Computed values

With PBEsol, we obtain for tetragonal AgAuBa<sub>4</sub>N<sub>2</sub>Rh<sub>2</sub> (P4/mmm) (P4/mmm order with 0% unlike pairs) a volume per atom of 24.1 Å^3/atom.

With PBEsol, we obtain for monoclinic MnSe<sub>4</sub>Ti<sub>2</sub> (C2/m) (spins parallel) a volume per atom of 18.7 Å^3/atom.

Calculations on tetragonal AlCo<sub>3</sub>Ti<sub>2</sub> (P4/mmm) (-2.25% biaxial strain in the (001) plane) with MACE-MPA-0 (machine-learned potential) yield a volume per atom of 12.5 Å^3/atom.

With r²SCAN, we obtain for hexagonal AuCdSc (P-62m) a volume per atom of 20.0 Å^3/atom.

With PET-MAD-S 1.6+D3(BJ) (machine-learned potential), we obtain for In2Al5P6As (R3m) a volume per atom of 22.0 Å^3/atom.

Calculations on hexagonal Cu<sub>4</sub>PtSr (P-6m2) with r²SCAN yield a volume per atom of 16.4 Å^3/atom.

Calculations on η-Mn3N2 (I4/mmm) (no spin) with PBEsol yield a volume per atom of 8.4 Å^3/atom.

Calculations on tetragonal Cs<sub>3</sub>O<sub>8</sub>W (I-42m) with PET-OMat-S (machine-learned potential) yield a volume per atom of 19.9 Å^3/atom.